Calculated properties

Sc3Al2N5 (space group Immm), (010) surface, 4.4 Å film by PBE → CBM depth below vacuum 2.68 eV
Li$_2$MgZrO$_4$ (space group I$\bar{4}$m2), (100)-oriented surface, 6.3 Å film by r²SCAN → surface energy γ 1.08 J m⁻²
W3MoSi8 (space group P2/m), neutral W vacancy (site 1 of 2), 24-atom cell, from the pure elements by PBEsol → defect formation enthalpy ΔH$_f$ 3.35 eV
W$_2$Mo$_2$GeSi$_7$ (space group Pm), neutral Si vacancy (VSi) (site 7 of 7), 24-atom cell by PBEsol → electronic density of states near the Fermi level (within about 0.4 eV) 0.375 states/eV per atom